Computed values

Task: estimate the HSE06 result for VW2Cr3 (101) (space group #123) (11.2 Å thick layer) (remark: doubtful: it includes the strain energy of another functional's geometry).
Answer: surface energy σ 4.00 J m-2

Task: estimate the PBEsol result for CaMgSn2O6 (space group #146).
Answer: mean atomic volume 12.3 Å3/atom

Task: estimate the SevenNet-0+D3(BJ) (machine-learned potential) result for As at the S position (As_S) in MgCdSTe (space group #24) (on 1 of 8 sublattice sites).
Answer: ΔE_sub 2.12 eV

Q: What does r2SCAN give for NbVO5 (space group P-1)?
A: The average bond length from V to its 6 closest atoms is 1.915 Å.

Task: estimate the rVV10 result for F substituting for O (2-fold site) in CaP2O4H4 (space group C2/c) (1 in 16).
Answer: total spin magnetic moment of the cell 1 Bohr magnetons and maximum local spin moment 0.121 Bohr magnetons

Q: What does LAK give for Cs2LaBiSe4 (space group P2/m)?
A: The harmonic mean of the directional hole effective masses is 0.621 m0.

Task: estimate the r2SCAN+SOC result for Au2AgZn (11-20) (space group #166) (13.1 Å thick layer).
Answer: work function φ 4.51 eV

Experimentally, Co (Fm-3m) has a saturation moment per atom of 1.7 μB (close-packed cubic).
Task: estimate the HSE06 result for fcc cobalt.
Answer: magnetic moment 1.84 μB per atom

Q: What does PET-OMAD-S (machine-learned potential) give for Mg2Ru2P (space group P4/mbm)?
A: The heat of formation is -0.41 eV per atom.

Task: estimate the PBEsol+DMFT result for ScFeGe (100) (space group #139) (7.8 Å thick layer).
Answer: maximum PM-phase persistent d-shell moment 1.440 Bohr magnetons, max. d-shell μ_inst 2.082 Bohr magnetons and quasiparticle mass enhancement 2.040

Task: estimate the HSE06+D3 result for a sheet of Ge2PtS2Te2 (space group #12) (3L).
Answer: cleaving energy 0.28 J m-2

Q: What does r2SCAN give for S at the O position (S_O) (next to 2 As and 1 Ru) in RuAsO4 (space group #109) (on 1 of 16 sublattice sites)?
A: The lattice constant c is 6.097 Å, the ⟨d⟩ from the doped site to its 3 NNs is 2.214 Å and the relative change in volume per atom is 5.258 %.